DFT results

* A15 Ta3Au (space group Pm-3n, No. 223), +1% uniaxial strain along [001]: SCAN+rVV10 average DOS within approximately ±0.2 eV of the Fermi level 1.362 states/eV per atom, energy relative to the unstrained structure 1.801 meV per atom, uniaxial normal stress (compression negative) 3.654 GPa
* Sc3NiCu2 (space group Cmmm), at 6 GPa: GGA-PBEsol average DOS within approximately ±0.2 eV of the Fermi level 0.667 states/eV per atom
* hexagonal ScPd2Zn3 (space group P6/mmm, No. 191): GGA-PBEsol average DOS within approximately ±0.2 eV of the Fermi level 0.579 states/eV per atom, G_Hill 48.66 GPa, VRH Young's modulus 129.6 GPa, c11 182.9 GPa, c12 94.84 GPa, c13 90.89 GPa
* Ba2Au2Zn (space group Immm), on the lattice of Ba2Rh2Zn: DFT-LDA average DOS within approximately ±0.2 eV of the Fermi level 0.537 states/eV per atom
* orthorhombic NbRuIrCu (space group Pmmm, No. 47): mBEEF average DOS within approximately ±0.2 eV of the Fermi level 0.855 states/eV per atom, mean Fermi speed 2.925 10⁵ m/s
* Zn2Si (space group Fm-3m), -2% biaxial strain in the (001) plane: GGA-PBEsol average DOS within approximately ±0.2 eV of the Fermi level 0.219 states/eV per atom, mean Fermi speed 9.829 10⁵ m/s, energy relative to the unstrained structure 4.541 meV per atom, ⟨σ_∥⟩ (tension positive) -1.919 GPa
* orthorhombic NbWMo4 (space group Cmmm, No. 65): AM05 average DOS within approximately ±0.2 eV of the Fermi level 0.501 states/eV per atom
* Au5Ag (space group P-62m): r²SCAN+SOC average DOS within approximately ±0.2 eV of the Fermi level 0.286 states/eV per atom